DFT-PBE predicts that double perovskite barium manganese tungstate has a crystal density of 7.19 g cm⁻³, a ΔE vs. competing phases of 13 meV atom⁻¹ and a cohesion energy of 5.93 eV/atom.

DFT (r2SCAN) gives Ni3W3SiP2 (P-62m, hexagonal) a crystal density of 12.29 g cm⁻³, a ΔE vs. competing phases of 70 meV atom⁻¹, a cohesion energy of 5.82 eV/atom and a DOS at EF of 0.28 per eV per atom.